Computed values

formula & space group & case & method & remark & result & experiment \\
\hline
beta-GaS & P63/mmc & - & revPBE+D3 & - & calculated energy band gap 1.6 eV & band gap = 2.5 eV \\
HfZrTiN3 (hafnium zirconium titanium nitride) & P3m1, #156 & hafnium-site tin, 1 in 4 & PBEsol & doubtful & substitution energy E_sub 6.3 eV & - \\